First-principles data

At the DFT-r2SCAN level, interstitial H at the Σ11 (113)[1-10] symmetric tilt grain boundary in L12 Al3Sc (site of lowest segregation energy, one solute atom per 1.11 nm²) shows a shortest H-Al distance from the solute of 1.74 Å, a shortest H-Sc distance from the solute of 1.85 Å, a Bader charge of the H solute of -0.87 e and a Voronoi volume of the H solute of 12.2 Å³.